First-principles data

According to r2SCAN+rVV10, the reaction C=C + H2O → C(OH)-CH of one molecule with one C=C bond in hydrogen-containing amorphous carbon (36 at.% H, cell formula C96H54) (at one 1.34 Å bond picked as typical, with the attacked C bonded to 1 H and 2 C, and the double bond's other C to 3 C at angles of 117° and 126° to the bond, before the molecule comes) (remark: the glass is a bond-switching model) has a q_Bader(attacked C) of 0.12 e and a Bader charge of the double bond's other C of -0.17 e.